First-principles data

compound  symmetry  method  result
SrYSi3  Cmcm  r²SCAN  plasma frequency 3.29 eV; rms Fermi velocity 4.36 ×10⁵ m/s; resistivity times mean free path 21.2 ×10⁻¹⁶ Ω m²; lowest plasma frequency 2.25 eV; highest plasma frequency 4.64 eV; resistivity times mean free path along best axis 11.3 ×10⁻¹⁶ Ω m²
YbAgSb  Pnma, orthorhombic  r²SCAN  plasma frequency 1.37 eV; rms Fermi velocity 2.62 ×10⁵ m/s; resistivity times mean free path 80.6 ×10⁻¹⁶ Ω m²; lowest plasma frequency 0.97 eV; highest plasma frequency 1.61 eV; resistivity times mean free path along best axis 65.9 ×10⁻¹⁶ Ω m²
ScRh₂B₃  Cmcm, orthorhombic  r²SCAN  plasma frequency 3.56 eV; rms Fermi velocity 4.46 ×10⁵ m/s; resistivity times mean free path 18.3 ×10⁻¹⁶ Ω m²; lowest plasma frequency 1.74 eV; highest plasma frequency 5.14 eV; resistivity times mean free path along best axis 9.43 ×10⁻¹⁶ Ω m²
Mg₃In₂Sn₄  C2/m, monoclinic  r²SCAN  plasma frequency 6.50 eV; rms Fermi velocity 9.72 ×10⁵ m/s; resistivity times mean free path 11.9 ×10⁻¹⁶ Ω m²; lowest plasma frequency 6.34 eV; highest plasma frequency 6.69 eV; resistivity times mean free path along best axis 11.3 ×10⁻¹⁶ Ω m²
NiCrTiS₄  Imma, orthorhombic  r²SCAN  plasma frequency 0.99 eV; rms Fermi velocity 2.47 ×10⁵ m/s; resistivity times mean free path 129 ×10⁻¹⁶ Ω m²; lowest plasma frequency 0.82 eV; highest plasma frequency 1.15 eV; resistivity times mean free path along best axis 96.3 ×10⁻¹⁶ Ω m²
BaAg₂IrBr₈  P1̄, triclinic  r2SCAN+rVV10  plasma frequency 1.14 eV; rms Fermi velocity 1.55 ×10⁵ m/s; resistivity times mean free path 63.3 ×10⁻¹⁶ Ω m²; lowest plasma frequency 0.63 eV; highest plasma frequency 1.41 eV; resistivity times mean free path along best axis 46.5 ×10⁻¹⁶ Ω m²
NiRh₂Pt  P4/mmm, tetragonal  r²SCAN  plasma frequency 7.27 eV; rms Fermi velocity 5.20 ×10⁵ m/s; resistivity times mean free path 5.25 ×10⁻¹⁶ Ω m²; lowest plasma frequency 7.16 eV; highest plasma frequency 7.48 eV; resistivity times mean free path along best axis 5.12 ×10⁻¹⁶ Ω m²
SrAg2In2  Pnma  r²SCAN  plasma frequency 3.71 eV; rms Fermi velocity 5.18 ×10⁵ m/s; resistivity times mean free path 20.5 ×10⁻¹⁶ Ω m²; lowest plasma frequency 2.94 eV; highest plasma frequency 4.53 eV; resistivity times mean free path along best axis 14.3 ×10⁻¹⁶ Ω m²
TiRh₄  I4/m, tetragonal  r²SCAN  plasma frequency 3.83 eV; rms Fermi velocity 3.45 ×10⁵ m/s; resistivity times mean free path 13.0 ×10⁻¹⁶ Ω m²; lowest plasma frequency 3.77 eV; highest plasma frequency 3.85 eV; resistivity times mean free path along best axis 12.9 ×10⁻¹⁶ Ω m²
ZrCuAgZn  F4̄3m, cubic  r²SCAN  plasma frequency 4.13 eV; rms Fermi velocity 5.35 ×10⁵ m/s; resistivity times mean free path 16.3 ×10⁻¹⁶ Ω m²
CrMnCo₄  C2/m, monoclinic  r²SCAN  plasma frequency 4.15 eV; rms Fermi velocity 3.67 ×10⁵ m/s; resistivity times mean free path 12.6 ×10⁻¹⁶ Ω m²; lowest plasma frequency 3.37 eV; highest plasma frequency 4.82 eV; resistivity times mean free path along best axis 11.2 ×10⁻¹⁶ Ω m²
La₈IrSn₂  C2/m, monoclinic  r²SCAN  plasma frequency 2.06 eV; rms Fermi velocity 2.27 ×10⁵ m/s; resistivity times mean free path 28.7 ×10⁻¹⁶ Ω m²; lowest plasma frequency 1.92 eV; highest plasma frequency 2.27 eV; resistivity times mean free path along best axis 25.2 ×10⁻¹⁶ Ω m²